First-principles data

- bare Mo(110) substrate, ordered monolayer of the thiol C4H10S (R-SH → RS* + ½ H2, R = butyl), coverage 4.77 molecules nm⁻², 1 per surface cell: r2SCAN+rVV10 on rev-vdW-DF2 geometries (remark: this kind of calculation missed its lab check; such changes were mostly too negative) change in work function on coating -2.31 eV